Calculated properties

Zr3N2 in R-3c, rhombohedral by WC → density of states N(E) averaged over approximately E_F ± 0.2 eV 0.442 states/eV per atom
SrAuGa2Sn in Imm2, orthorhombic by DFT-PBEsol → density of states N(E) averaged over approximately E_F ± 0.2 eV 0.288 states/eV per atom, shear modulus (VRH average) 21.69 GPa, Young's modulus (Voigt–Reuss–Hill average) 58.42 GPa, directionally averaged bare plasma frequency 4.721 eV, ρ × λ (directional average) 18.49 10⁻¹⁶ Ω m², isotropic Poisson ratio (VRH) 0.346
Ir3Pt in R-3m, rhombohedral by HSE03 → density of states N(E) averaged over approximately E_F ± 0.2 eV 0.819 states/eV per atom, avg. Fermi velocity v_F 6.539 10⁵ m/s
CuSbS in C2/m, at 3 GPa by WC → density of states N(E) averaged over approximately E_F ± 0.2 eV 0.625 states/eV per atom
CaLiScIn in F-43m, cubic by DFT-PBEsol → density of states N(E) averaged over approximately E_F ± 0.2 eV 0.727 states/eV per atom, avg. Fermi velocity v_F 3.021 10⁵ m/s, shear modulus (VRH average) 27.19 GPa, Young's modulus (Voigt–Reuss–Hill average) 67.44 GPa, elastic stiffness constant C11 63.34 GPa, elastic stiffness constant C12 33.19 GPa
CdPt2Si2 in C2/m, monoclinic, fixed MgPt2Si2 cell by r²SCAN-L → density of states N(E) averaged over approximately E_F ± 0.2 eV 0.326 states/eV per atom
CaYRh2 in P4/mmm, tetragonal by r²SCAN+SOC (remark: doubtful) → density of states N(E) averaged over approximately E_F ± 0.2 eV 0.408 states/eV per atom, avg. Fermi velocity v_F 6.356 10⁵ m/s
Sc3N in R-3c, rhombohedral by MS1 → density of states N(E) averaged over approximately E_F ± 0.2 eV 1.209 states/eV per atom
hexagonal Mn3Ge in P63/mmc, -2.25% uniaxial strain along [0001], other dimensions held by DFT-PBEsol → density of states N(E) averaged over approximately E_F ± 0.2 eV 1.265 states/eV per atom, spin polarisation of the electronic states near the Fermi level 54.34 %, maximum spin magnetic moment on a single atom 1.409 Bohr magnetons, E_strain 7.766 meV/atom, uniaxial tensile stress (negative in compression) -9.856 GPa; vs measured: unstrained Mn3Ge (D0_19, P63/mmc): ordered moment 2.4 μB (for Mn, 77 K, composition Mn3.4Ge)
V6Sn2O in Fm-3m, cubic by hybrid DFT (HSE06) → density of states N(E) averaged over approximately E_F ± 0.2 eV 0.965 states/eV per atom
Ti3CuAl2 in Pm, monoclinic by hybrid DFT (HSE06) → density of states N(E) averaged over approximately E_F ± 0.2 eV 0.390 states/eV per atom
FeCoNi2 in P4/mmm, tetragonal, +2% biaxial strain in (001), no Poisson relaxation by hybrid DFT (HSE06) → density of states N(E) averaged over approximately E_F ± 0.2 eV 0.331 states/eV per atom, spin polarisation of the electronic states near the Fermi level -48.59 %, maximum spin magnetic moment on a single atom 3.415 Bohr magnetons, E_strain 8.745 meV/atom, mean in-plane stress σ_∥ (positive = tensile) 5.979 GPa
Hf3C2N in P-3m1 by r²SCAN-L → density of states N(E) averaged over approximately E_F ± 0.2 eV 0.155 states/eV per atom
SrHfCu4Al2 in P-6m2, hexagonal by DFT-PBEsol → density of states N(E) averaged over approximately E_F ± 0.2 eV 0.484 states/eV per atom, shear modulus (VRH average) 43.16 GPa, Young's modulus (Voigt–Reuss–Hill average) 109.3 GPa, elastic stiffness constant C11 179.9 GPa, elastic stiffness constant C12 62.45 GPa, elastic stiffness constant C13 41.74 GPa
Ba3In2Zn in P4/mmm by r²SCAN+D4 (remark: doubtful) → density of states N(E) averaged over approximately E_F ± 0.2 eV 0.823 states/eV per atom
InAl3N2Sb2 in R3m, rhombohedral by r²SCAN+rVV10 → density of states N(E) averaged over approximately E_F ± 0.2 eV 0.156 states/eV per atom
MgTiAgIn in P4mm, tetragonal by hybrid DFT (HSE06) → density of states N(E) averaged over approximately E_F ± 0.2 eV 0.455 states/eV per atom, avg. Fermi velocity v_F 5.768 10⁵ m/s
TaRu3Ge2 in P4/mmm, tetragonal, ε_[001] = -0.8%, uniaxial by DFT-PBEsol → density of states N(E) averaged over approximately E_F ± 0.2 eV 0.561 states/eV per atom, uniaxial tensile stress (negative in compression) -1.733 GPa
Ga2AlN2P in P3m1, trigonal, +2% biaxial strain in (11-20), no Poisson relaxation by hybrid DFT (HSE06) → density of states N(E) averaged over approximately E_F ± 0.2 eV 0.045 states/eV per atom
Pt2CuZn5 in I4/mmm, tetragonal by DFT-PBEsol → density of states N(E) averaged over approximately E_F ± 0.2 eV 0.313 states/eV per atom
MoMn2Si in Fm-3m by BLYP → density of states N(E) averaged over approximately E_F ± 0.2 eV 0.598 states/eV per atom, avg. Fermi velocity v_F 2.081 10⁵ m/s
ZrAuMg4 in P6/mmm, hexagonal by DFT (r2SCAN) → density of states N(E) averaged over approximately E_F ± 0.2 eV 0.431 states/eV per atom
TiPd7 in Fm-3m, +3% biaxial strain in the (001) plane by hybrid DFT (HSE06) → density of states N(E) averaged over approximately E_F ± 0.2 eV 0.597 states/eV per atom, E_strain 14.61 meV/atom, mean in-plane stress σ_∥ (positive = tensile) 4.808 GPa
L12 Pd3Ag, -2.25% (001) biaxial strain by hybrid DFT (HSE06) → density of states N(E) averaged over approximately E_F ± 0.2 eV 0.733 states/eV per atom, mean in-plane stress σ_∥ (positive = tensile) -3.419 GPa
ZnRhF6 in R-3, rhombohedral, +0.8% (0001) biaxial strain by DFT-PBEsol → density of states N(E) averaged over approximately E_F ± 0.2 eV 0.832 states/eV per atom, spin polarisation of the electronic states near the Fermi level -95.35 %, maximum spin magnetic moment on a single atom 0.572 Bohr magnetons, E_strain 0.209 meV/atom, mean in-plane stress σ_∥ (positive = tensile) 0.298 GPa
half-Heusler ZnNiSb by rev-vdW-DF2 → density of states N(E) averaged over approximately E_F ± 0.2 eV 0.390 states/eV per atom, avg. Fermi velocity v_F 8.216 10⁵ m/s, directionally averaged bare plasma frequency 6.541 eV, ρ × λ (directional average) 10.05 10⁻¹⁶ Ω m²
MnIrCoGe in F-43m, cubic, external pressure of 12 GPa by v2-sregTM → density of states N(E) averaged over approximately E_F ± 0.2 eV 0.252 states/eV per atom, avg. Fermi velocity v_F 6.047 10⁵ m/s, spin polarisation of the electronic states near the Fermi level 99.65 %, maximum spin magnetic moment on a single atom 3.270 Bohr magnetons
Hf2Nb2CN in Cmmm by DFT-PBEsol → density of states N(E) averaged over approximately E_F ± 0.2 eV 0.468 states/eV per atom, directionally averaged bare plasma frequency 4.178 eV, ρ × λ (directional average) 13.83 10⁻¹⁶ Ω m²
Hf4PtCu in P4/mmm, tetragonal by hybrid DFT (HSE06) → density of states N(E) averaged over approximately E_F ± 0.2 eV 0.480 states/eV per atom
Ta2Si3C5 in P3m1, trigonal, ε_[0001] = -0.75%, uniaxial by DFT (r2SCAN) → density of states N(E) averaged over approximately E_F ± 0.2 eV 0.275 states/eV per atom, E_strain 0.720 meV/atom, uniaxial tensile stress (negative in compression) -2.734 GPa
ordered Ga0.75Al0.25 in Pm-3m, cubic by DFT (r2SCAN) → density of states N(E) averaged over approximately E_F ± 0.2 eV 0.404 states/eV per atom, directionally averaged bare plasma frequency 12.34 eV, ρ × λ (directional average) 5.446 10⁻¹⁶ Ω m²
Ti2CAs in R3m by DFT (r2SCAN) → density of states N(E) averaged over approximately E_F ± 0.2 eV 0.628 states/eV per atom, avg. Fermi velocity v_F 3.750 10⁵ m/s, directionally averaged bare plasma frequency 4.561 eV, Drude plasma frequency for light polarized in the basal plane 4.333 eV, ρ × λ (directional average) 9.992 10⁻¹⁶ Ω m², (ρλ)_ab 11.24 10⁻¹⁶ Ω m²